First-principles data

When wz-Al0.75Sc0.25N with a cation-site Ga concentration of 16.7% ((0001) film at 0% biaxial strain, one quasi-random Al28Sc12Ga8N48 cell, single domain) is calculated with r²SCAN+rVV10 (remark: not checked against measurements), the e33 is 2.02 C/m2, the e31 is -0.67 C/m2, the e15 is -0.28 C/m2 and the e31,f is -1.66 C/m2. We ran r2SCAN on the complex formed by a B-for-Si substitution and a S-for-O substitution in alpha-quartz SiO2 (charge -1, C1 symmetry) and found that its mean B–O distance (defect B to 3 O neighbours) is 1.440 angstrom and its net integrated spin magnetization is 0 μ_B. We ran HSE06 on the peroxide state of self-trapped holes (charge +2) in amorphous In-Ga oxide with cation ratio In:Ga = 2:1 (on atoms within a few Å of an O site at the top of the valence band, originally bonded to Ga at 1.86 Å, Ga at 1.87 Å, In at 2.15 Å) (remark: a learned potential made the glass; not checked against measurements, and a related check on crystals missed; a single hole may be bound too weakly; one site in one model; includes a lasting rearrangement of the glass) and found that its effective correlation energy U_eff is -0.86 eV. When an interstitial H2 molecule in a-GaZnO with Ga:Zn = 1:5 is calculated with HSE06 (remark: a learned potential made the glass; not checked against measurements), the standard deviation over void-adjacent sites of the lowest single-step barrier for H2 dissociation into a metal-bound H and a hydroxyl in charge state 0 is 0.22 eV and the standard deviation of the lowest single-hop H2 migration barrier over void-adjacent sites in charge state 0 is 0.28 eV.